Simulation summary

Within r²SCAN, diamond cubic Si (space group Fd-3m) (carriers: electrons, per-atom: 0.05) is found to have a SC transition temperature (r2SCAN, electron-doped, 0.05 e⁻/atom) of 0.0 K, a r2SCAN superconducting transition temperature from anisotropic theory with 0.05 added electrons per atom of 0.0 K, a r2SCAN λep at 0.05 e⁻/atom doping of 0.17 and an α²F-weighted log-average phonon energy from r2SCAN with 0.05 excess electrons per atom of 27.9 meV. When Si (Fd-3m) is measured, the superconducting temperature is 0.35 K (heavily boron-doped layer, 6e20 B per cm3, gas immersion laser doping, approximate).
Within r²SCAN, monoclinic BeSnAsP (space group Cc, No. 9) (carriers: electrons, per-atom: 0.05) is found to have a SC transition temperature (r2SCAN, electron-doped, 0.05 e⁻/atom) of 2.1 K, a r2SCAN superconducting transition temperature from anisotropic theory with 0.05 added electrons per atom of 2.0 K, a r2SCAN λep at 0.05 e⁻/atom doping of 0.51 and an α²F-weighted log-average phonon energy from r2SCAN with 0.05 excess electrons per atom of 16.2 meV.
orthorhombic ScInTe3 (space group Cmc21, No. 36) (carriers: electrons, per-atom: 0.05) was studied in r²SCAN, where its SC transition temperature (r2SCAN, electron-doped, 0.05 e⁻/atom) equals 0.0 K, its r2SCAN superconducting transition temperature from anisotropic theory with 0.05 added electrons per atom equals 0.0 K, its r2SCAN λep at 0.05 e⁻/atom doping equals 0.23 and its α²F-weighted log-average phonon energy from r2SCAN with 0.05 excess electrons per atom equals 9.9 meV.